Computed values

Within PBEsol ΔSCF on r²SCAN+rVV10 geometries, a C atom (in CHO2; bonded to H and 2 O) of reacted HCOOH (split into CHO2 (on La) and H (on O)) on bare hexagonal La2O3(0001) (coverage 0.83 per nm²) (remark: not checked against measurements; other products may be lower; a little less sure, as it converged slowly) is found to have a C 1s binding energy shift vs. gaseous HCOOH (reference C bonded to H and 2 O) of -2.66 eV. Within r²SCAN ΔSCF on r²SCAN+rVV10 geometries, a C atom (in CF; bonded to F, and to 3 Co of the surface) of reacted CF2 (split into CF (on Co) and F (on Co)) on bare Co(0001) (coverage 1.19 per nm²) (remark: not checked against measurements; other products may be lower) is found to have a C 1s BE shift from C with 2 bonded F neighbors in CF₂ vapor (WF of the adsorbate-free surface added) of -8.41 eV, an initial-state C 1s binding energy shift (vs. C bound to 2 F in gaseous CF₂, work function of the adsorbate-free surface added) of -1.86 eV and a final-state (FS) term of the C 1s CLS (ref. C bound to 2 F in CF₂ gas, adsorbate-free surface WF added) of -6.55 eV. A C atom (bonded to 2 H and 2 C; C-C 1.52 Å) of gaseous butanol (BuOH) (isolated molecule) was studied in CCSD(T) with a fixed core hole on r²SCAN+rVV10 geometries, where its C 1s core-level shift with respect to C bound to 4 H atoms in gaseous CH₄ equals -0.49 eV. Within HSE06 ΔSCF on r²SCAN+rVV10 geometries, a C atom (in C6H17HfN2O; bonded to 3 H and C; one of 2 alike) of the adsorbed product of the step O-Hf(NEtMe)3* + H2O → O-Hf(NEtMe)2(OH)* + HNEtMe (earlier: Hf(NEtMe)4 binds at O-H and loses NEtMe as HNEtMe) on hydroxylated monoclinic ZrO2(-111), with 4.5 bridging OH per nm² (coverage 0.75 per nm²) (remark: not checked against measurements; the product may have lower forms) is found to have a ΔBE(C 1s) vs. C bonded to 3 H and 1 C in Hf(NEtMe)4(g) of -0.81 eV. A C atom (in C13H17O4Zr; bonded to H, 2 C and Zr; C-C 1.49 to 1.53 Å, C-Zr 2.30 Å) of the adsorbed product of the step O-Zr(MeCp)2(OMe)* + O3 → O-Zr(MeCp)(OMe)(MeCpO3)* (earlier: Zr(MeCp)2Me(OMe) binds at O-H and loses Me as CH4) on α-cristobalite SiO2(101) with 4.9 single silanols per nm² (coverage 0.61 per nm²) was studied in r²SCAN ΔSCF on r²SCAN+rVV10 geometries (remark: not checked against measurements; the product may have lower forms), where its core-level C 1s binding-energy shift (relative to C bonded to H, 2 C and Zr in gaseous Zr(MeCp)2Me(OMe), a mean over 4 such atoms) equals -0.08 eV, its initial-state part of the C 1s shift (relative to C bonded to H, 2 C and Zr in gaseous Zr(MeCp)2Me(OMe), a mean over 4 such atoms) equals 0.54 eV and its final-state (screening) part of the C 1s shift (relative to C bonded to H, 2 C and Zr in gaseous Zr(MeCp)2Me(OMe), a mean over 4 such atoms) equals -0.62 eV. A C atom (bonded to 3 H and Al; C-Al 1.95 Å) of intact adsorbed AlMe2Cl on clean GaAs(110) slab (coverage 0.74 per nm²) was studied in HSE06 ΔSCF on r²SCAN+rVV10 geometries (remark: not checked against measurements), where its C 1s binding energy shift relative to C bonded to 3 H and Al in gas-phase AlMe2Cl equals -1.74 eV. A C atom (in CH3; bonded to 3 H, and to Cu of the surface) of reacted Hf(MeCp)2Me(OMe) (split into C13H17HfO (on O) and CH3 (on Cu)) on clean Cu₂O(111) slab (coverage 0.81 per nm²) was studied in r²SCAN ΔSCF on r²SCAN+rVV10 geometries (remark: not checked against measurements; another termination may be more stable; the surface is metastable, as it has a lower form; includes a rearrangement of the slab; other products may be lower), where its core-level C 1s binding-energy shift (relative to C bonded to 3 H and Hf in gaseous Hf(MeCp)2Me(OMe)) equals -0.23 eV, its initial-state part of the C 1s shift (relative to C bonded to 3 H and Hf in gaseous Hf(MeCp)2Me(OMe)) equals 1.41 eV and its final-state (screening) part of the C 1s shift (relative to C bonded to 3 H and Hf in gaseous Hf(MeCp)2Me(OMe)) equals -1.64 eV. A C atom (bonded to 2 F, and to 2 Ru of the surface) of intact adsorbed CF2 on Ru(0001) fully covered with fcc-site H (coverage 0.99 per nm²) was studied in r²SCAN ΔSCF on r²SCAN+rVV10 geometries (remark: not checked against measurements; at best metastable, as a reacted form is lower; a bond of the surface opens), where its C 1s BE shift from C with 2 bonded F neighbors in CF₂ vapor (WF of the adsorbate-free surface added) equals -6.13 eV, its initial-state C 1s binding energy shift (vs. C bound to 2 F in gaseous CF₂, work function of the adsorbate-free surface added) equals -0.37 eV and its final-state (FS) term of the C 1s CLS (ref. C bound to 2 F in CF₂ gas, adsorbate-free surface WF added) equals -5.76 eV.